DFT results

| crystal | system | method | remark | result |
|---|---|---|---|---|
| antipolar orthorhombic (Pbca) ZrO2 with Sr on 3.12% of the cation sites and compensating vacancies on 1.56% of the O sites | clamped to the polar phase's (001) plane at -2% biaxial strain, in its own lowest orientation, one quasi-random Zr31SrO63 cell | r2SCAN | not checked against measurements | computed VBM–CBM gap (counting any defect levels) 4.24 eV |
| indium gallium oxide (amorphous, 3 In per 1 Ga) | O vacancy (charge +1; the missing O was bonded to 4 In; nearest metals In at 2.0 Å, In at 2.2 Å, In at 2.3 Å, In at 3.0 Å and Ga at 3.2 Å) | HSE06 | not checked against measurements; a learned potential made the glass; it may ionize in a larger cell | excess energy over the mean of the next higher and next lower charge states (positive means never the ground state) 0.17 eV |